Within PET-OMat-S+D3(BJ) (machine-learned potential), a neutral Zn-on-Cd antisite defect (ZnCd) (site 3 of 4) in ordered Mg0.125Cd0.5Zn0.375S in Cm (32-atom host supercell, chemical potentials taken from the elemental phases) is found to have a formation energy of -0.40 eV. Within OFR2, a neutral Co-on-Ni antisite defect (CoNi) in CuCoNiS4 in Imma (28-atom host supercell, chemical potentials taken from the elemental phases) (remark: doubtful: it includes the strain energy of another functional's geometry) is found to have a formation energy of -0.38 eV. Within PBEsol+D3, a neutral Ga vacancy (VGa) (site 1 of 2) in Ga4Al3As7 in R3 (56-atom host supercell, chemical potentials taken from the elemental phases) (remark: doubtful: it includes the strain energy of another functional's geometry) is found to have a formation energy of 3.61 eV. Within HSE06, a neutral Ni vacancy (VNi) (site 2 of 2) in FePdNi6 in P-6m2 (24-atom host supercell, chemical potentials taken from the elemental phases) (remark: doubtful: it includes the strain energy of another functional's geometry) is found to have a formation energy of 0.30 eV. Within PBEsol, a neutral Yb-on-Ni antisite defect (YbNi) in MgCu2-type YbNi2 (ytterbium-rich, 24 atoms/cell) (remark: doubtful) is found to have a formation energy of 1.54 eV. Within LDA, a neutral Ag-on-Ca antisite defect (AgCa) in CaMg2LaAg4 in R-3m (32-atom host supercell, chemical potentials taken from the elemental phases) (remark: doubtful: it includes the strain energy of another functional's geometry) is found to have a formation energy of 1.21 eV. Within rev-vdW-DF2, a neutral Si vacancy (next to 1 Ge, 2 Si and 1 Sn) in Si4GeSn3 in Cmm2 (32-atom cell, from the pure elements) (remark: doubtful: it includes the strain energy of another functional's geometry) is found to have a formation energy of 0.70 eV. Within r2SCAN+D3(BJ), a neutral La vacancy in LaSc3O6 in R3 (40-atom cell, from the pure elements) (remark: doubtful: it includes the strain energy of another functional's geometry) is found to have a formation energy of 13.36 eV. Within SCAN+rVV10, a neutral C vacancy (VC) (site 2 of 4) in MoSi3C4 in P1 (32-atom host supercell, chemical potentials taken from the elemental phases) (remark: doubtful: it includes the strain energy of another functional's geometry) is found to have a formation energy of 1.57 eV. A neutral Ba vacancy (VBa) (next to 10 Ga and 2 Sn) in Ba2Ga3Sn in Pmm2 (24-atom host supercell, chemical potentials taken from the elemental phases) was studied in r2SCAN, where its formation energy equals 3.07 eV. A neutral P interstitial in Sr4PtPd5P6 in Immm (32-atom cell, from the pure elements) was studied in HSE06 (remark: doubtful: it includes the strain energy of another functional's geometry), where its formation energy equals 2.48 eV. Within r2SCAN, a neutral Si vacancy (VSi) (site 4 of 4) in ordered Ge0.3Si0.7 in I-4m2 (silicon-rich, 50 atoms/cell) is found to have a formation energy of 3.10 eV. A neutral Al-on-Ga antisite defect (AlGa) in ordered PdGa0.25Al0.75 in R3 (32-atom host supercell, chemical potentials taken from the elemental phases) was studied in PET-MAD-S 1.6 (machine-learned potential), where its formation energy equals -0.51 eV. Within HSE06, a neutral Ru vacancy (Vac(Ru)) (site 1 of 3) in Sc4VRu5 in P4/mmm (40-atom host supercell, chemical potentials taken from the elemental phases) (remark: doubtful: it includes the strain energy of another functional's geometry) is found to have a formation energy of 1.28 eV. A neutral Zn vacancy (VZn) in CaZnSi in P63/mmc (24-atom host supercell, chemical potentials taken from the elemental phases) was studied in r2SCAN-L (remark: doubtful: it includes the strain energy of another functional's geometry), where its formation energy equals 1.56 eV. Within HSE06, a neutral La vacancy (VLa) in LaIr3Ni2 in P6/mmm (36-atom host supercell, chemical potentials taken from the elemental phases) (remark: doubtful: it includes the strain energy of another functional's geometry) is found to have a formation energy of 7.12 eV. A neutral Ga self-interstitial (Ga(i)) in YGa5Al in P4/mmm (28-atom host supercell, chemical potentials taken from the elemental phases) was studied in HSE06 (remark: doubtful: it includes the strain energy of another functional's geometry), where its formation energy equals 0.01 eV. Within PBEsol, a neutral Ga vacancy (VGa) (11-fold site) in Rh3Ga4 in R-3m (rhodium-rich, 28 atoms/cell) is found to have a formation energy of 1.21 eV. Within PBEsol, a neutral La vacancy (VLa) (10-fold site) in La5Pd5Zn2 in C2/m (36-atom host supercell, chemical potentials taken from the elemental phases) is found to have a formation energy of 2.25 eV. Within MACE-MPA-0+D3(BJ) (machine-learned potential), a neutral Hf vacancy (VHf) (site 3 of 4) in Hf4SnS7Se3 in P3m1 (45-atom host supercell, chemical potentials taken from the elemental phases) is found to have a formation energy of 6.83 eV. Within r2SCAN+D3(BJ)-ATM, a neutral La-on-Tl antisite (site 1 of 2) in RbLaTl2I6 in R3 (30-atom cell, from the pure elements) (remark: doubtful: it includes the strain energy of another functional's geometry) is found to have a formation energy of -0.29 eV. A neutral Sr vacancy (VSr) in Sr2Rh3Pt in R-3m (24-atom host supercell, chemical potentials taken from the elemental phases) was studied in HSE06 (remark: doubtful: it includes the strain energy of another functional's geometry), where its formation energy equals 3.05 eV. A neutral Cd vacancy (VCd) (site 2 of 5) in Cd5ZnS6 in Pm (24-atom host supercell, chemical potentials taken from the elemental phases) was studied in PBEsol (remark: doubtful), where its formation energy equals 3.93 eV. A neutral Sc vacancy (VSc) (11-fold site) in Sc5Ge3 in Fmmm (germanium-rich, 32 atoms/cell) was studied in HSE06 (remark: doubtful: it includes the strain energy of another functional's geometry), where its formation energy equals 0.78 eV. Within PBEsol, a neutral Pd vacancy (site 3 of 3) in Pt4Pd5In4 in P-1 (26-atom cell, from the pure elements) is found to have a formation energy of 1.16 eV. A neutral Nb vacancy (VNb) (14-fold site) in Nb4Mn5Al in P4/mmm (40-atom host supercell, chemical potentials taken from the elemental phases) was studied in MACE-MPA-0 (machine-learned potential), where its formation energy equals 3.32 eV. Within PET-OMat-S (machine-learned potential), a neutral Sn vacancy (VSn) (site 5 of 5) in Au6AgSn5 in Pm (24-atom host supercell, chemical potentials taken from the elemental phases) is found to have a formation energy of 1.20 eV. A neutral Li vacancy (VLi) in ordered K0.5Li0.5Br in Cmcm (32-atom host supercell, chemical potentials taken from the elemental phases) was studied in PET-OMat-S (machine-learned potential), where its formation energy equals 3.11 eV. A neutral Mn vacancy (VMn) in MnCu3Al4 in P4/mmm (32-atom host supercell, chemical potentials taken from the elemental phases) was studied in r2SCAN, where its formation energy equals 1.18 eV. A neutral Se-on-Sn antisite in LaSnSe in P4/nmm (24-atom cell, from the pure elements) was studied in rev-vdW-DF2 (remark: doubtful: it includes the strain energy of another functional's geometry), where its formation energy equals -1.15 eV. A neutral Ge vacancy (VGe) in ordered Sn0.5Ge0.25Si0.25 in Ama2 (32-atom host supercell, chemical potentials taken from the elemental phases) was studied in PBEsol, where its formation energy equals -0.03 eV. Within MACE-MPA-0 (machine-learned potential), a neutral Ag vacancy (VAg) in Co4Ni3Ag in P2/m (32-atom host supercell, chemical potentials taken from the elemental phases) is found to have a formation energy of 0.04 eV.